First-principles data

L12 Cu3Au, (111) slab, 6.6 Å film
functional: DFT (PBE)
surface energy: 1.11 J/m²

YCo2Ge2 [I4/mmm], (100) surface, 3.9 Å film
functional: DFT (PBEsol)
surface energy: 1.83 J/m²

naquite (FeSi), (001) slab, 11.2 Å film
functional: DFT-LDA
remark: doubtful: it includes the strain energy of another functional's geometry
surface energy: 2.87 J/m²

Cd5S4Se [Imm2], (100) surface, 6.2 Å film
functional: DFT (PBEsol)
surface energy: 0.44 J/m²

wurtzite InN [P63mc], (10-10) surface, 9.2 Å film
functional: vdW-DF-C09
remark: doubtful: it includes the strain energy of another functional's geometry
surface energy: 1.53 J/m²

CoAl6 [C2/m, monoclinic], (100) slab, 4.3 Å film
functional: EAM (force field)
surface energy: 1.62 J/m²

Na2ZnSnO4 [C2/m, monoclinic], (010) slab, 7.9 Å film
functional: PBEsol+D3
remark: doubtful: it includes the strain energy of another functional's geometry
surface energy: 1.79 J/m²

dhcp Pd [P63/mmc, hexagonal], (0001) slab, 15.8 Å film
functional: DFT (PBEsol)
surface energy: 1.63 J/m²
lab value: Pd (fcc, Fm-3m): mean surface energy 2.1 J/m²

Ag2Cu2Al [R3m], (11-20) surface, 8.4 Å film
functional: DFT (PBEsol)
surface energy: 1.23 J/m²

VWC [Pmn21, orthorhombic], (100) slab, 4.4 Å film
functional: PET-OMat-S (machine-learned potential)
surface energy: 3.30 J/m²

Sc3In2N5 [C2/m, monoclinic], (100) slab, 4.6 Å film
functional: PET-MAD-S 1.6 (machine-learned potential)
surface energy: 2.72 J/m²

demicheleite-(I) (BiSI) [Pnma, orthorhombic], (010) slab, 4.2 Å film
functional: MACE-MPA-0 (machine-learned potential)
surface energy: 0.12 J/m²

alpha-Sr2VO4 [I4/mmm, tetragonal], (001) slab, 19.2 Å film
functional: SevenNet-0 (machine-learned potential)
surface energy: 0.60 J/m²

Ni2GeSi [P21, monoclinic], (100) slab, 4.7 Å film
functional: MACE-MPA-0 (machine-learned potential)
surface energy: 0.79 J/m²

Ru2Ni2SiGe [P3m1], (11-20) surface, 4.1 Å film
functional: PET-OMat-S (machine-learned potential)
surface energy: 1.60 J/m²

ZnO [F-43m, cubic], (110) slab, 8.1 Å film
functional: MACE-MPA-0 (machine-learned potential)
surface energy: 0.95 J/m²

Ti4SiPd [P-6m2, hexagonal], (11-20) slab, 6.7 Å film
functional: DFT (PBEsol)
remark: doubtful: it includes the strain energy of another functional's geometry
surface energy: 2.12 J/m²

MgCdS2 [R-3m, rhombohedral], (11-20) slab, 11.4 Å film
functional: r2SCAN meta-GGA
surface energy: 0.85 J/m²

TaMoN2 [P63/mmc], (11-20) surface, 7.3 Å film
functional: rev-vdW-DF2
remark: doubtful: it includes the strain energy of another functional's geometry
surface energy: 3.10 J/m²

Ti2MoAl [Fm-3m, cubic], (110) slab, 4.4 Å film
functional: DFT-LDA
surface energy: 2.46 J/m²

BaRu2P2 [I4/mmm, tetragonal], (101) slab, 11.4 Å film
functional: DFT (PBEsol)
surface energy: 1.61 J/m²

zinc blende MgSe, (110) slab, 8.4 Å film
functional: MACE-MPA-0 (machine-learned potential)
surface energy: 0.45 J/m²

Ga2Al2P3As [Cm, monoclinic], (010) slab, 7.8 Å film
functional: MACE-MPA-0 (machine-learned potential)
surface energy: 0.66 J/m²

Mo2CoNi [Pmmm, orthorhombic], (110) slab, 4.3 Å film
functional: DFT-LDA
surface energy: 2.96 J/m²

Nb2SC MAX phase, (11-20) slab, 8.2 Å film
functional: DFT (PBEsol)
surface energy: 2.21 J/m²

TaVC2 [P4/mmm], (110) surface, 4.3 Å film
functional: DFT (PBEsol)
surface energy: 1.82 J/m²

Pb3Se2Te [C2/m], (010) surface, 20.2 Å film
functional: DFT (PBE)
surface energy: 0.30 J/m²

AuGaO3 [Cc, monoclinic], (010) slab, 18.8 Å film
functional: PBE+D3(BJ)
remark: doubtful: it includes the strain energy of another functional's geometry
surface energy: 0.80 J/m²

CdPdO2 [Pmna], (110) surface, 5.3 Å film
functional: MACE-MPA-0 (machine-learned potential)
surface energy: 0.96 J/m²

CoNiSi2 [Pmn21], (010) surface, 10.3 Å film
functional: DFT-LDA
surface energy: 3.08 J/m²

ZrWTe8 [P422], (100) surface, 19.4 Å film
functional: PET-OMat-S (machine-learned potential)
surface energy: 0.06 J/m²

Au2O3 [Fdd2, orthorhombic], (010) slab, 9.7 Å film
functional: PW91
surface energy: 1.24 J/m²